DFT results

| Crystal | Case | Theory | Remark | Thermochemical threshold energy at 0 K [eV] |
|---|---|---|---|---|
| electron-induced heterolysis C₂H₅I → CH₂I⁺ + CH₃⁻ in the gas phase | parent molecule: iodoethane | CCSD(T)//ωB97X-D3(BJ) | not checked against measurements | 11.97 |
| gas-phase dissociative ionization e⁻ + MoO2Cl2(SMe2) → MoOCl2(SMe2) + O⁺ + 2 e⁻ | - | r²SCAN-D4//ωB97X-D3(BJ) | not checked against measurements; a ground state's spin is unsure | 19.60 |
| the gas-phase dissociative electron attachment e⁻ + Zr(NH2)3(NMe2) → Zr(NH2)3⁻ + NMe2 | - | PBE0-D3(BJ)//ωB97X-D3(BJ) | not checked against measurements | 3.55 |
| gas-phase dissociative electron attachment e⁻ + (CH2SiCl2)2 → C2H4Cl3Si2 (SMILES Cl[Si]1C[Si](Cl)(Cl)C1) + Cl⁻ | parent molecule: 1,1,3,3-tetrachloro-1,3-disilacyclobutane | CCSD(T)//ωB97X-D3(BJ) | not checked against measurements | 1.21 |
| gas-phase dissociative ionization e⁻ + TaCl3(OMe) → TaCl2(OMe) + Cl⁺ + 2 e⁻ | - | B2GP-PLYP-D3(BJ)//ωB97X-D3(BJ) | not checked against measurements | 17.20 |
| gas-phase electron-impact dissociative ionization AsO₂Br + e⁻ → Br⁺ + AsO₂ + 2e⁻ | - | CCSD(T)//ωB97X-D3(BJ) | not checked against measurements | 13.79 |
| gas-phase dissociative electron attachment e⁻ + ScMe3 → ScMe2⁻ + CH3 | - | CCSD(T)//ωB97X-D3(BJ) | not checked against measurements; spin-contaminated | 2.08 |
| gas-phase electron-impact dissociative ionization AlF(OH) + e⁻ → F⁺ + Al(OH) + 2e⁻ | - | B2GP-PLYP-D3(BJ)//ωB97X-D3(BJ) | not checked against measurements | 22.01 |
| gas-phase dissociative electron attachment e⁻ + Se(OH)(OMe) → Se(OMe)⁻ + OH | - | ωB97M-V//ωB97X-D3(BJ) | not checked against measurements | 1.03 |
| electron-impact dissociative attachment of BH₃(NH₃) gas forming BH₂(NH₃) and H⁻ | - | ωB97M-V//ωB97X-D3(BJ) | not checked against measurements | 3.61 |
| gas-phase dissociative ionization e⁻ + Si(nPr)Cl3 → Si(nPr)Cl2⁺ + Cl + 2 e⁻ | - | CCSD(T)//ωB97X-D3(BJ) | not checked against measurements | 11.83 |
| dissociative electron attachment to gas-phase RuF₂(CO) yielding RuF(CO)⁻ + F | - | r²SCAN-D4//ωB97X-D3(BJ) | not checked against measurements | 2.12 |
| gas-phase ion-pair dissociation e⁻ + SnCl₂(OH)₂ → SnCl(OH)₂⁺ + Cl⁻ + e⁻ | - | CCSD(T)//ωB97X-D3(BJ) | not checked against measurements | 8.44 |
| gas-phase dissociative electron attachment e⁻ + SiH2(NEtMe) → SiH2⁻ + NEtMe | - | CCSD(T)//ωB97X-D3(BJ) | not checked against measurements | 1.88 |
| the gas-phase dissociative ionization e⁻ + SiH(OH) → SiH + OH⁺ + 2 e⁻ | - | ωB97M-V//ωB97X-D3(BJ) | not checked against measurements | 18.15 |
| gas-phase ion-pair dissociation e⁻ + SbO(OH)₂ → Sb(OH)₂⁺ + O⁻ + e⁻ | - | B2GP-PLYP-D3(BJ)//ωB97X-D3(BJ) | not checked against measurements | 9.13 |
| gas-phase dissociative ionization e⁻ + W(SiMe3)F5 → W(SiMe3)F4⁺ + F + 2 e⁻ | - | B2GP-PLYP-D3(BJ)//ωB97X-D3(BJ) | not checked against measurements; a ground state's spin is unsure | 11.93 |
| O₂CH⁻ formation via Li atom loss upon electron attachment to gas-phase Li(O₂CH) | - | PBE0-D3(BJ)//ωB97X-D3(BJ) | not checked against measurements | 1.72 |
| the gas-phase dissociative ionization e⁻ + SnF4(PH3) → SnF4 + PH3⁺ + 2 e⁻ | - | ωB97M-V//ωB97X-D3(BJ) | not checked against measurements | 10.38 |
| gas-phase dissociative electron attachment e⁻ + BMe2(OEt) → BMe2⁻ + OEt | - | B2GP-PLYP-D3(BJ)//ωB97X-D3(BJ) | not checked against measurements; a structure keeps a stray imaginary mode | 5.84 |
| the gas-phase ion-pair formation e⁻ + BMe2(CH2tBu) → BMe(CH2tBu)⁺ + CH3⁻ + e⁻ | - | PBE0-D3(BJ)//ωB97X-D3(BJ) | not checked against measurements | 10.04 |
| gas-phase dissociative ionization e⁻ + SiMe2F(NHSiMe3) → SiMeF(NHSiMe3)⁺ + CH3 + 2 e⁻ | - | B2GP-PLYP-D3(BJ)//ωB97X-D3(BJ) | not checked against measurements | 9.93 |
| electron-impact cracking of ScCl₂(NCO) gas to ScCl(NCO)⁺ + Cl + 2e⁻ | - | ωB97M-V//ωB97X-D3(BJ) | not checked against measurements | 12.10 |
| gas-phase dissociative electron attachment e⁻ + ZnMeBr → ZnMe + Br⁻ | - | r²SCAN-D4//ωB97X-D3(BJ) | not checked against measurements | 0.80 |